Within r²SCAN, Sr$_2$Ca$_2$Sb$_2$Se (space group I4/mmm, No. 139) is found to have a cell volume per atom of 35.0 Å³ per atom. Ga2SnTe (space group I-42d) (-1.5% uniaxial strain along [100]) was studied in r²SCAN, where its cell volume per atom equals 29.8 Å³ per atom. Within PET-OMat-S (machine-learned potential), Ba$_2$FeTaO$_6$ (space group P4/mmm, No. 123) (P4/mmm chemical order, 33% hetero-pairs) is found to have a cell volume per atom of 13.9 Å³ per atom. ordered Si$_{0.2}$Ge$_{0.8}$ (space group R$\bar{3}$m, No. 166) (pressurized to 1.5 GPa) was studied in GGA-PBEsol, where its cell volume per atom equals 21.7 Å³ per atom. Within r2SCAN+rVV10, WPtNi$_2$Al$_4$ (space group R3m, No. 160) (+0.75% strain applied along the [11$\bar{2}$0] axis) is found to have a cell volume per atom of 13.2 Å³ per atom. Ga5Al3Sb8 (space group Amm2) was studied in GGA-PBEsol, where its cell volume per atom equals 28.9 Å³ per atom. Within GGA-PBEsol, Sc3SnO (space group Pm-3m) is found to have a cell volume per atom of 17.0 Å³ per atom. FePtNi$_{14}$ (space group Amm2, No. 38) was studied in PET-OMat-S (machine-learned potential), where its cell volume per atom equals 11.2 Å³ per atom.